boron diffusion step along Si(2+)-O-Ge, where Si(4+) is replaced by Ge, at the SiO2-on-Si(001) interface with -1.2% applied strain (model B, across 21, Si-O-Si angle 150 degrees)
functional: HSE06 (VASP, on relaxed structures, arrangements: 3, test path: True)
migration barrier: 0 eV

O-Si(IV)-O pathway for oxygen transport in amorphous SiO2 (structure A, around site 123, 155° and 147° Si-O-Si linkages)
functional: HSE06 (VASP, on relaxed structures, arrangements: 3, test path: True)
migration barrier: 1.91 eV

O-to-O hopping of germanium across Si⁴⁺ in glassy SiO2 (model A, around site 79, ∠SiOSi = 137° and 138°)
functional: HSE06 (VASP, on relaxed structures, arrangements: 2, test path: True)
migration barrier: 0.92 eV

S hopping along Si¹⁺-O-Si⁴⁺ at a Si(110)/SiO2 interface, model C (across 10: Si-O-Si 135°)
functional: r2SCAN (CP2K, relaxed)
migration barrier: 0.83 eV

P hopping along Si¹⁺-Si¹⁺-O at a Si(110)/SiO2 interface, model C (entry 42: Si-Si 2.33 Å, Si-O-Si 140°)
functional: HSE06 (CP2K, on relaxed structures, arrangements: 3)
migration barrier: 3.27 eV

Sb hopping along Si²⁺-Si³⁺-O at a Si(001)/SiO2 interface, model B (entry 6: Si-Si 2.32 Å, Si-O-Si 137°)
functional: HSE06 (VASP, on relaxed structures, arrangements: 3, test path: True)
migration barrier: 0 eV

boron migrating across the O–Si(IV)–O unit around site 126 (162° and 131° Si–O–Si bridges) in SiO2 glass with a single oxygen vacancy
functional: HSE06 (VASP, on a learned potential's structure, mesh: 2)
migration barrier: 2.14 eV

arsenic diffusion step along Si¹⁺-Si²⁺-O at a thick, rough interface between (001) silicon and SiO2 (entry 16 in model A, with a 2.37 Å Si-Si bond and a 136° Si-O-Si bond angle)
functional: r2SCAN (VASP, relaxed, force limit: 0.02, mesh: 3, spin orbit: False)
migration barrier: 1.83 eV

bismuth diffusing via Si⁰–Si³⁺–O at the SiO2/Si(001) interface strained by -0.5% (model A, entry 1: d(Si–Si) = 2.39 Å, ∠Si–O–Si = 118°)
functional: r2SCAN (VASP, relaxed, arrangements: 3, test path: True)
migration barrier: 0.46 eV

hydrogen diffusion via Si⁰–Si²⁺–O in Si(001)/SiO2 interface model A (entry 20, d(Si–Si) = 2.36 Å, ∠Si–O–Si = 139°) with charge q = +1
functional: HSE06 (VASP, on relaxed structures, arrangements: 3, test path: True)
migration barrier: 1.66 eV

Si migration along O-Si⁴⁺-O at the Si(111)/SiO2 interface (model A, around site 16, Si-O-Si angles 139° and 152°)
functional: HSE06 (VASP, on relaxed structures, hybrid on mesh: True)
migration barrier: 2.54 eV

elementary Si diffusion step via N-O-Si(4+) in Si(110)/SiO2 interface structure A with -0.1% applied strain (substitutional N at the Si(3+) position, crossing 1, 125° Si-O-Si angle)
functional: HSE06 (VASP, on relaxed structures, arrangements: 3, test path: True)
migration barrier: 4.12 eV